rev-vdW-DF2 run on CHCHCHCHCCH* + O* → CHCHCCHCCH* + OH* step on the (100) surface of Ir (remark: not checked against measurements) finished: reaction energy with each species adsorbed separately = -0.12 eV